Computed values

amorphous InGaZnO4 with 6.9 OH per nm², band of the bend of OH bonded to Ga (one mode per cell) at the reacting site after the step O-H* + O-AlCl2* → (O)2AlCl* + HCl (earlier: AlCl3 monomer binds at O-H and loses Cl as HCl), 1.2 nm² cell | DFT-PBEsol (remark: not checked against measurements; one small patch, and a learned potential made the glass; other bonds also changed, which the equation doesn't show; the product may have lower forms) | infrared intensity (per cell, field normal to the surface): 8.4 km/mol
amorphous In-Ga-Zn oxide (In:Ga:Zn = 2:3:1), O atom (bonded to 2 Ga and 2 Zn at 1.90 to 2.15 Å), defect-free, quenched sample 8 | HSE06 on r2SCAN geometries (remark: such values missed their lab check; a learned potential made the glass; the sign means little, as η is near 1) | quadrupole coupling C_Q of ¹⁷O: -2.65 MHz
Pca2₁ Hf0.5Zr0.5O2:N (3.12% anion-site substitution, 1.56% of O sites vacant for charge compensation), (111) film, εxx = εyy = -2%, single SQS cell (Hf16Zr16O61N2) | DFT (LDA) (remark: not checked against measurements) | mean static permittivity (at fixed strain): 22.1 | static permittivity normal to the film (at fixed strain): 23.1 | mean optical permittivity: 5.43 | static permittivity along the long axis a (at fixed strain): 19.3 | static permittivity along b (at fixed strain): 23.2 | static permittivity along the polar axis c (at fixed strain): 23.6
clean monoclinic HfO2(-111), reaction TaCl5 → TaCl4* + Cl* (dissociative adsorption), slab area 1.31 nm² per cell | r2SCAN+rVV10 | Ta-O distance at the transition state (a bond that the reaction forms): 1.84 Å | Cl-Hf distance at the transition state (a bond that the reaction forms): 2.46 Å | Ta-Cl distance at the transition state (a bond that the reaction breaks): 3.35 Å
wurtzite GaN [P63mc], Mg on Ga's site next to Zn on Ga's site, charge 0, spin 1, about Cs symmetry, nucleus: Zn with 4 N at 1.97 to 2.08 Å, part of the defect, 2.08 Å from the atom with the most spin | r2SCAN on HSE06 geometries (remark: probably depends on the cell's size) | quadrupole coupling eQVzz/h of ⁶⁷Zn: 20.8 MHz | net spin on the atom (in its Voronoi cell): 0.059 electrons
zinc blende Ge0.5Si0.5, Na-on-Si substitution, ordered model, charge q = 0, spin moment 1 μB per defect, n_def = 1×10²⁰ cm⁻³ | HSE06 (partly with r2SCAN force constants) + T-matrix and Boltzmann transport (remark: the same calculation in r2SCAN missed its lab check; leaves out scattering by the defect's spin or reorientation; the change in the bonds probably reaches beyond the atoms calculated; rough, as its spin state depends on the k-points; the real, disordered material conducts heat much less well; rough, as an atom is too loosely held to be harmonic) | mean phonon-defect scattering rate (0.5 THz): 270 ns⁻¹ | mean phonon-defect scattering rate (1 THz): 2.2 ns⁻¹ | mean phonon-defect scattering rate (1.5 THz): 15 ns⁻¹ | mean phonon-defect scattering rate (2 THz): 30 ns⁻¹ | mean phonon-defect scattering rate (3 THz): 95 ns⁻¹ | mean phonon-defect scattering rate (4 THz): 110 ns⁻¹
amorphous Al2O3 (7.2 F nm⁻²), ligand transfer F* + Zn(C2H5)2 → C2H5* + ZnF(C2H5), which hands C2H5 to a top Al atom (originally bonded to 2 O and 2 F), 1.11 nm^2 surface supercell | RPBE//r2SCAN+rVV10 (remark: not checked against measurements; one patch of a glass that a learned potential made; the surface is metastable, as it has a lower form) | adsorption energy before reaction (negative if bound): 0.39 eV | reaction energy (from the separated reactants to the separated products): 0.70 eV | reaction energy (from the separated reactants to the adsorbed products, before desorption): 0.42 eV | desorption energy of the gaseous product: 0.28 eV
H2O2/F⁻ oxidation of the Ge-Ge bond in Ge(GeH3)3-GeH3, a cluster model of germanium, in water, 3 more explicit waters, c(etchant) = 1 mol/L, etchant preassembled, oxidation in one step | LC-ωPBE-D3(BJ)/SMD//B3LYP-D4 (remark: this method missed its lab check) | Gibbs energy of the reactant complex relative to the separated reactants (25 °C): 19.1 kJ/mol | Gibbs energy of the transition state relative to the separated reactants (2 Ge-O bonds form, Ge-Ge breaks, O-O breaks and H transfer, 25 °C): 186.0 kJ/mol | Gibbs energy of the product complex relative to the separated reactants (25 °C): -306.7 kJ/mol
Ge at an Ta site in a-Ta50C25N25, mean value over the sites sampled | PBEsol on r2SCAN geometries (remark: not checked against measurements; a learned potential made the glass; only 2 sites gave a value; sites were chosen for an easy hop of the host's atom) | binding energy to a neighbouring Ta vacancy (positive if they attract): -0.39 eV | barrier to hop into a neighbouring Ta vacancy: 0.10 eV | activation energy of the vacancy hop relative to Ta's own (barrier difference less binding): -0.49 eV
amorphous 3:2:1 indium-gallium-zinc oxide, Zn atom (bonded to 4 O at 1.88 to 2.16 Å), quenched, defect-free, sample ID 4 | HSE06 on r2SCAN geometries (remark: such values missed their lab check; a learned potential made the glass) | quadrupole coupling C_Q of ⁶⁷Zn: 31.5 MHz
amorphous 3:1:2 indium-gallium-zinc oxide, Ga atom (bonded to 4 O; 3.27 Å from the defect) at two interstitial H from a split H2 (charge 0; as one H on metal and a hydroxyl; the metals nearest to either H are Zn at 1.6 Å, Zn at 1.9 Å, Ga at 2.3 Å, Zn at 2.5 Å and In at 2.7 Å) | LAK on r2SCAN geometries (remark: such values missed their lab check; a learned potential made the glass; includes a lasting rearrangement of the glass) | quadrupole coupling C_Q of ⁷¹Ga: 16.9 MHz
hexagonal lanthanum oxide [P-3m1], interstitial H atom next to an Al-on-La substitution, spin-1/2 center with charge 0 and roughly C1 symmetry | DFT-HSE06 (remark: this charge is never the stable one; the cell is far too small for this state) | net spin on all the Al atoms: 0.00 electrons | net spin on all the H atoms: 0.00 electrons | net spin on all the La atoms: 0.55 electrons | net spin on all the O atoms: 0.45 electrons